{"compound": "Zr₂TaS₆", "system": "neutral tantalum-on-zirconium antisite defect (TaZr) in a sheet, 27-atom cell", "method": "rev-vdW-DF2", "remark": "doubtful: the cells may differ in a second way, such as a distortion that only some of them made, so their differences needn't come from the stated change", "mean density of states in a window of roughly ±0.4 eV centred on EF [states/eV per atom]": 0.312}